Calculated properties

compound & space group & case & lab value & method & result \\
\hline
Zn3BeSe4 & P-43m & - & - & r2SCAN & largest eigenvalue of κ$_{lat}$ (r2SCAN, phonon BTE, T = 300 K) 15.97 W m-1 K-1 \\
Sr2ZnIrO6 & I4/m & - & - & HSE06 & highest Γ-point phonon frequency without LO–TO splitting (HSE06) 797 cm^-1; integrated molar absorption coefficient of the strongest IR line at the HSE06 level 3432 km/mol per formula unit; total IR intensity per unit volume (HSE06) 85.20 km/mol per Å³; HSE06-calculated ratio of the strongest infrared line's strength to the summed strength of all lines 33 %; wavenumber of the most intense infrared band calculated with HSE06 619 cm^-1 \\
tetragonal mercury zinc tin arsenide (HgZnSn$_2$As$_4$) & I$\bar{4}$ & - & - & HSE06+D3 & E$_f$ -0.1 eV atom⁻¹ \\
monoclinic lithium niobium oxide (Li$_2$Nb$_4$O$_{11}$) & C2/c & - & - & r²SCANh & E$_f$ -2.8 eV atom⁻¹ \\
rhombohedral CdAlSbS & R3m & - & - & r²SCAN+rVV10 & largest eigenvalue of κ$_{lat}$ (r2SCAN, phonon BTE, T = 300 K) 10.56 W m-1 K-1 \\
La3AlS6 & Cmc21 & (110) surface & - & r²SCAN+rVV10 & E$_{surf}$ 0.7 J m-2 \\
monoclinic magnesium gallium selenide (Mg$_3$Ga$_2$Se$_6$) & C2 & bands: hse06, direction: fastest, kelvin: 300, field: 100, length: 50 & - & ensemble Monte Carlo (on r²SCAN's valleys corrected by HSE06) & transient electron drift velocity averaged over the initial 50 nm at 100 kV/cm 1.96 10⁷ cm/s; Monte Carlo electron mobility along the field 400 cm²/Vs \\
rhombohedral germanium monoselenide & - & - & - & r2SCAN & R(58.4 nm) from TDDFT 6.4 %; R(30.4 nm) from TDDFT 0.16 %; TD-DFT optical penetration depth δ$_p$ at λ = 58.4 nm 28.8 nm; TD-DFT optical penetration depth δ$_p$ at λ = 30.4 nm 123.1 nm \\
monoclinic dithallium triselenide & Cc & - & - & r2SCAN & density 7.20 g/cm3; E$_{hull}$ (compound itself excluded from the hull) 33 meV/atom; cohesion energy 2.62 eV atom⁻¹ \\
orthorhombic lanthanum nickel silicide (LaNiSi$_2$) & Cmcm & - & - & anisotropic Eliashberg theory in r²SCAN & r2SCAN superconducting critical temperature from the anisotropic Eliashberg equations with any spin–orbit coupling (SOC) correction applied 0.5 K \\
scheelite-type zirconium orthogermanate & - & - & - & G₀W₀@r²SCAN, with spin-orbit coupling where it matters, at 300 K & G0W0 hole density-of-states effective mass 7.54 mₑ \\
Pb2P3O10 & Cm & - & - & r2SCAN & density 5.55 g/cm3; E$_{hull}$ (compound itself excluded from the hull) 64 meV/atom; cohesion energy 4.98 eV atom⁻¹; density of states at the Fermi level 0.32 per eV per atom \\
orthorhombic nickel trialuminide & Pnma & - & density 3.95 g/cm³ (ε) & r2SCAN & density 4.05 g/cm3; E$_{hull}$ (compound itself excluded from the hull) -12 meV/atom; cohesion energy 4.27 eV atom⁻¹; density of states at the Fermi level 0.26 per eV per atom \\
orthorhombic manganese indium fluoride (MnIn$_2$F$_6$) & Imma & - & - & r²SCANh & highest magnetic moment on any atom 4.21 μB; saturation magnetisation μ_0M_s 0.00 T; ferromagnetic stabilization energy relative to the lowest competing magnetic order -8 meV per magnetic atom \\
MgZnS2 & P-4m2 & temperature: 300 & - & PBEsol & c-axis lattice thermal conductivity at 300 K (BTE, PBEsol) 14.95 W m-1 K-1 \\
tetragonal Li$_2$PbGeS$_4$ & I$\bar{4}$2m & - & - & Boltzmann equation in r²SCAN+rVV10 & relative coherence contribution to the lattice thermal conductivity at 300 K (BTE, r2SCAN) 27.95 %; r2SCAN Boltzmann-transport lattice thermal conductivity anisotropy (highest/lowest direction) at 300 K 1.27; worst-direction phonon thermal conductivity k$_{ph}$ at 300 K (Boltzmann transport, r2SCAN) 0.75 W m-1 K-1; mean fractional phonon linewidth at T = 300 K from r²SCAN Boltzmann transport calculations 6.78 %; lattice thermal conductivity (κ$_{xx}$ + κ$_{yy}$ + κ$_{zz}$)/3 at 300 K (r2SCAN, BTE) 0.88 W m-1 K-1 \\